{"compound": "orthorhombic TaW3Ni2", "space_group": "Fmm2, No. 42", "method": "DFT-HSE06", "electronic density of states near the Fermi level (within about 0.4 eV) [states/eV per atom]": 0.594, "ω_max(Γ) of the simulation cell [cm-1]": 362.5, "excess enthalpy over a mechanical mixture of I4/mcm W2Ni and I4/mcm Ta2Ni [meV/atom]": -14.47}
{"compound": "W2Al", "space_group": "I4/mcm", "method": "DFT-HSE06", "electronic density of states near the Fermi level (within about 0.4 eV) [states/eV per atom]": 0.403}
{"compound": "monoclinic YZrP2", "space_group": "C2/m, No. 12", "method": "DFT-HSE06", "electronic density of states near the Fermi level (within about 0.4 eV) [states/eV per atom]": 0.320}
{"compound": "cubic HgPt3Al8", "space_group": "Pm-3m, No. 221", "method": "rev-vdW-DF2", "remark": "doubtful", "electronic density of states near the Fermi level (within about 0.4 eV) [states/eV per atom]": 0.399}